First-principles data

compound; space group; system; theory; remark; result; observed
rhombohedral CaGa10O16; #160; -; Boltzmann equation in r²SCAN; -; "relative coherence contribution to the lattice thermal conductivity at 300 K (BTE, r2SCAN) 17.67 %; ratio of κ_L in the most conductive direction to that in the least conductive at 300 K (Boltzmann transport, r²SCAN) 1.40; smallest eigenvalue of the κ_L tensor at 300 K (r2SCAN-BTE) 3.97 W/m·K; mean phonon Γ/ω at 300 K (r2SCAN BTE) 2.72 %; isotropic average of the lattice thermal conductivity at 300 K at the r2SCAN level 4.5 W/m·K"; -
Cd2FeSbO6; R3; -; DFT-r2SCAN; -; bulk modulus 157 GPa; -
tetragonal ZnGa2GeN4; #121; (1 1 2) slab; DFT-r2SCAN; may be polar; surface energy per unit area 2.5 J m-2; -
RbPbIO6; P312; -; r²SCAN with independent particles and HSE06's gap; -; "Abbe number (ν_d) 23.7; polarization anisotropy of the absorption onset 0.02 eV; high-frequency dielectric constant ε_∞ in the independent-particle approximation 3.19; maximum theoretical power conversion efficiency (PCE) of a solar absorber layer 500 nm thick 0.6 %; α at λ = 589 nm 0.00 per μm"; -
ThO; Fm-3m; -; DFT-r2SCAN; -; enthalpy of formation -2.8 eV/atom; -
rhombohedral Cu3ScS3; #148; -; DFT-HSE06; -; net magnetization 0.0 Bohr magnetons per atom; -
hexagonal Hf5CuPb3; #193; -; DFT-r2SCAN; -; "width of the photon-energy range with indefinite permittivity 0.00 eV; metric chroma (C*) 2; lightness L* 75; CIE a* -2; b* (yellowness/blueness) 1; smallest principal value of ħω_p 1.87 eV"; -
stibioclaudetite (SbAsO3); #14; -; r²SCAN+rVV10; -; bulk modulus 24 GPa; -
tetragonal LaAg8Al4; #139; (0 0 1) slab; DFT-r2SCAN; -; surface energy per unit area 1.2 J m-2; -
tetragonal Mg2CoIr5B2; #127; -; DFT-r2SCAN; -; "mass density 14.16 g/cm3; energy above the convex hull of competing phases -34 meV atom⁻¹; cohesion energy 6.05 eV/atom; total density of states (TDOS) at E_F 0.35 per eV per atom"; -
Zr3Ag4Zn2; Cccm; -; Meep, on r²SCAN; -; "wire-grid polarizer extinction ratio at 365 nm 21.7 dB; TM transmittance of the wire-grid polarizer at 365 nm 66 %"; -
monoclinic SmMoO4Cl; #12; (0 0 1) slab; DFT-r2SCAN; -; surface energy per unit area 0.3 J m-2; -
orthorhombic Zn2(AsO4)(OH); #58; -; r²SCANh, of the electrons alone, at long wavelengths; -; "birefringence Δn 0.041; index of refraction (n) 1.727"; size of the birefringence = 0.049 (adamite, at 589 nm), refractive index = 1.742 (adamite, at 589 nm, biaxial crystal)
MgBeTe2; Pna21; -; an optimally tuned hybrid (PBE-based); -; "tuned short-range exact-exchange mixing parameter 39.2 %; second central moment of the Wannier function used in the tuning procedure 2.95 Å²"; -
Bi2Sn2Te5; P-3m1; -; DFT-r2SCAN; -; volume per atom 35 Å^3/atom; -
orthorhombic CaNiIn2; #63; -; DFT-r2SCAN; -; "mass density 6.40 g/cm3; energy above the convex hull of competing phases 2 meV atom⁻¹; cohesion energy 3.33 eV/atom; total density of states (TDOS) at E_F 0.46 per eV per atom"; -
hexagonal Mg2ZnBN3; #194; -; DFT-r2SCAN; -; volume per atom 12 Å^3/atom; -
cubic EuBr2; #225; -; DFT-r2SCAN; -; "maximum atomic magnetic moment μ_max 6.94 μB; net magnetization 0.82 T; energy of the lowest non-ferromagnetic order relative to the ferromagnetic state 2 meV per magnetic atom"; -
trigonal Sr3Nb6O11; #164; -; r²SCAN+rVV10; -; bulk modulus 158 GPa; -
triclinic AgCu6VMo5O24; #1; -; r²SCAN+U with independent particles and r²SCAN+U's gap; -; "polarization anisotropy of the absorption onset 0.30 eV; high-frequency dielectric constant ε_∞ in the independent-particle approximation 5.04; α at λ = 589 nm 0.48 per μm; maximum theoretical power conversion efficiency (PCE) of a solar absorber layer 30 nm thick 2.74 %"; -
scheelite SrWO4; #88; (0 0 1) slab; DFT-r2SCAN; -; surface energy per unit area 0.5 J m-2; -
AuCu3-type ScIn3; -; -; r²SCAN, harmonic; -; "frequency of the lowest-lying optic mode at the Brillouin-zone centre (r²SCAN, imaginary taken as negative) 89 cm-1; r2SCAN maximum zone-center phonon frequency without the nonanalytic correction 191 cm-1; r2SCAN frequency of the softest cell-doubling mode (imaginary shown as negative) 55 cm-1; largest imaginary phonon frequency (r2SCAN, given as negative, 0 if none) 0 cm-1; ω_max (r2SCAN) 197 cm-1; mean phonon wavenumber at the r²SCAN level 112 cm-1"; -
trigonal LaHfSbO6; #149; -; DFT-r2SCAN; -; "mass density 6.84 g/cm3; energy above the convex hull of competing phases 37 meV atom⁻¹; cohesion energy 6.27 eV/atom"; -
MgV8O20; Pm; -; r²SCAN+rVV10; -; enthalpy of formation -2.6 eV/atom; -